DFT results

compound  space group  case  method  remark  result  lab value
hexagonal Al$_{3}$Ir$_{2}$RuSc$_{3}$  P$\bar{6}$2m, #189  -  r²SCAN  -  density 7.743 g/cm³; mean distance to the nearest neighbour 2.664 Å; lattice constant a 7.330 Å; lattice constant c 3.232 Å; mean distance from the Al site to its 12 nearest neighbours 2.914 Å  -
hexagonal BaHgP  P6$_{3}$/mmc, #194  -  PBEsol  -  density 7.525 g/cm³; mean distance to the nearest neighbour 2.895 Å; lattice constant a 4.505 Å; lattice constant c 9.262 Å; mean distance from the Hg site to its 3 nearest neighbours 2.601 Å  -
monoclinic NbPdSe$_{6}$Ta  Cm, #8  -  r2SCAN+rVV10  -  density 7.082 g/cm³; mean distance to the nearest neighbour 2.527 Å; lattice constant a 12.62 Å; lattice constant b 3.382 Å; lattice constant c 10.49 Å; β of the conventional cell 116.5 °  -
cubic CdO$_{6}$Sr$_{2}$U  Fm$\bar{3}$m, #225  -  PBEsol  -  density 6.734 g/cm³; mean distance to the nearest neighbour 2.257 Å; lattice constant a 8.496 Å; mean distance from the Cd site to its 6 nearest neighbours 2.195 Å  -
tetragonal FeMnNi$_{4}$Pt$_{4}$  P4mm, #99  -  r²SCAN  not the ground state  density 14.25 g/cm³; mean distance to the nearest neighbour 2.577 Å; lattice constant a 2.747 Å; lattice constant c 17.39 Å; mean distance from the Mn site to its 12 nearest neighbours 2.725 Å  -
monoclinic NbPdTaTe$_{6}$  Cm, #8  -  r2SCAN+rVV10  -  density 7.719 g/cm³; mean distance to the nearest neighbour 2.716 Å; lattice constant a 13.72 Å; lattice constant b 3.585 Å; lattice constant c 11.26 Å; β of the conventional cell 117.1 °  -
rhombohedral CsF$_{6}$Tc  R$\bar{3}$m, #166  -  r²SCAN  -  density 3.955 g/cm³; mean distance to the nearest neighbour 2.027 Å; lattice constant a 7.948 Å; lattice constant c 7.938 Å; mean distance from the Tc site to its 6 nearest neighbours 1.877 Å  -
rhombohedral C$_{3}$SiZr$_{8}$  R$\bar{3}$m, #166  -  r²SCAN  -  density 5.791 g/cm³; mean distance to the nearest neighbour 2.324 Å; lattice constant a 6.740 Å; lattice constant c 17.36 Å; mean distance from the Zr site to its first shell of neighbours 2.311 Å  -
tetragonal CNNb$_{4}$O$_{2}$  P4/mmm, #123  -  r²SCAN  -  density 7.704 g/cm³; mean distance to the nearest neighbour 2.118 Å; lattice constant a 3.057 Å; lattice constant c 19.81 Å; mean distance from the Nb site to its 6 nearest neighbours 2.300 Å  -
Cu2Ag  P63/mmc  -  r²SCAN  -  density 9.446 g/cm³; mean distance to the nearest neighbour 2.515 Å; lattice constant a 4.323 Å; lattice constant c 5.103 Å; mean distance from the Ag site to its 11 nearest neighbours 2.674 Å  -
tetragonal Li$_{3}$MgPd$_{18}$Re$_{2}$  I4mm, #107  -  r²SCAN  -  density 11.04 g/cm³; mean distance to the nearest neighbour 2.702 Å; lattice constant a 5.482 Å; lattice constant c 23.34 Å; mean distance from the Re site to its 12 nearest neighbours 2.715 Å  -
triclinic C$_{6}$H$_{14}$Cl$_{2}$N$_{2}$O$_{2}$Zn  P$\bar{1}$, #2  6 GPa  rVV10  -  density 2.082 g/cm³; mean distance to the nearest neighbour 1.217 Å; shortest distance from Zn to its first shell of neighbours 2.023 Å; longest distance from Zn to its first shell of neighbours 2.226 Å; change in volume -19.98 %  -
orthorhombic Bi$_{2}$Cs$_{2}$Pt  Cmcm, #63  -  HSE06  -  density 6.858 g/cm³; mean distance to the nearest neighbour 3.120 Å; lattice constant a 7.846 Å; lattice constant b 15.09 Å; lattice constant c 7.188 Å; mean distance from the Pt site to its 4 nearest neighbours 2.749 Å  -
tetragonal Co$_{2}$Ta  I4/mmm, #139  -  r²SCAN  -  density 12.45 g/cm³; mean distance to the nearest neighbour 2.558 Å; lattice constant a 3.056 Å; lattice constant c 8.534 Å; mean distance from the Co site to its 12 nearest neighbours 2.703 Å  Co2Ta (α, MgZn2 type, P63/mmc): density 12.73 g/cm³ (X-ray density, X-ray diffraction)
cubic FeIr$_{3}$  Pm$\bar{3}$m, #221  -1.6% [001] uniaxial strain  PBEsol  -  density 19.73 g/cm³; mean distance to the nearest neighbour 2.651 Å; shortest distance from Fe to its first shell of neighbours 2.651 Å; longest distance from Fe to its first shell of neighbours 2.679 Å; mean transverse strain 0.531 %  unstrained FeIr3 (chengdeite, Pm-3m): density 19.3 g/cm³ (X-ray density)
tetragonal Ca$_{3}$Cl$_{2}$Fe$_{2}$O$_{4}$  I4/mmm, #139  -  r²SCAN  -  density 3.828 g/cm³; mean distance to the nearest neighbour 2.284 Å; lattice constant a 3.900 Å; lattice constant c 20.93 Å; mean distance from the Ca site to its first shell of neighbours 2.492 Å  -
triclinic Au$_{2}$CdSeSiTe$_{3}$  P1, #1  -  PBEsol  -  density 7.126 g/cm³; mean distance to the nearest neighbour 2.538 Å; lattice constant a 7.092 Å; lattice constant b 7.139 Å; lattice constant c 9.256 Å; mean distance from the Cd site to its first shell of neighbours 2.869 Å  -
orthorhombic Al$_{5}$Ni$_{2}$Rh$_{2}$Si$_{3}$  Fmm2, #42  -  r²SCAN  -  density 5.052 g/cm³; mean distance to the nearest neighbour 2.384 Å; lattice constant a 7.809 Å; lattice constant b 7.933 Å; lattice constant c 11.51 Å; mean distance from the Rh site to its 8 nearest neighbours 2.502 Å  -
hexagonal AlGaMn$_{4}$N$_{2}$  P$\bar{6}$m2, #187  -  PBEsol  -  density 6.853 g/cm³; mean distance to the nearest neighbour 2.096 Å; lattice constant a 2.791 Å; lattice constant c 12.38 Å; mean distance from the Mn site to its 3 nearest neighbours 1.932 Å  -
orthorhombic InO$_{2}$Tl  Ima2, #46  -  HSE06  -  density 7.697 g/cm³; mean distance to the nearest neighbour 2.171 Å; lattice constant a 6.171 Å; lattice constant b 8.627 Å; lattice constant c 5.692 Å; mean distance from the In site to its 4 nearest neighbours 2.062 Å  -
tetragonal GaS  I4/mmm, #139  -  HSE06  -  density 4.726 g/cm³; mean distance to the nearest neighbour 2.308 Å; lattice constant a 3.759 Å; lattice constant c 10.12 Å; mean distance from the Ga site to its 6 nearest neighbours 2.580 Å  GaS (hexagonal, P63/mmc): density 3.75 g/cm³
cubic MoPt$_{3}$  Pm$\bar{3}$m, #221  +1.5% (001) biaxial strain  PBEsol  -  density 18.52 g/cm³; mean distance to the nearest neighbour 2.771 Å; shortest distance from Pt to its first shell of neighbours 2.771 Å; longest distance from Pt to its first shell of neighbours 2.815 Å; strain normal to the (001) plane -1.734 %  -
tetragonal AlCMnNi$_{2}$  P4/mmm, #123  -  r²SCAN  -  density 6.401 g/cm³; mean distance to the nearest neighbour 2.055 Å; lattice constant a 3.791 Å; lattice constant c 3.814 Å; mean distance from the Mn site to its 2 nearest neighbours 1.907 Å  -
orthorhombic Li$_{8}$O$_{8}$PbSn  Amm2, #38  -  HSE06  -  density 4.404 g/cm³; mean distance to the nearest neighbour 1.950 Å; lattice constant a 6.437 Å; lattice constant b 8.216 Å; lattice constant c 7.263 Å; mean distance from the Pb site to its 4 nearest neighbours 2.058 Å  -